Calculated properties

- Ti2SnO5 (No. 59): r2SCAN meta-GGA volume 13 Å³/atom
- Ti3O5 (Cmcm), (001) surface: r2SCAN meta-GGA work function 2.9 eV
- AgCd2AlS4 (No. 121): r²SCAN+rVV10 shear modulus 18 GPa, Young's modulus 49 GPa
- SiC6P2H18Cl4 (No. 14), (1 1 0) facet: r²SCAN+rVV10 surface energy 0.1 J/m2
- AgAsS (Pnma): the study of doping limits (r²SCAN+rVV10, against HSE06's band edges) n-type doping limit below the conduction-band bottom 0.14 eV, p-type doping limit above the valence-band top -0.87 eV
- SmCu2Si2 (No. 139): r2SCAN meta-GGA shear modulus 81 GPa, Young's modulus 199 GPa
- SmFe2SiC (Cmcm): r2SCAN meta-GGA (remark: 4f moments left out) net magnetic moment 0.0 μB/atom
- MoGe (P213): r²SCAN+rVV10 formation energy -0.1 eV/atom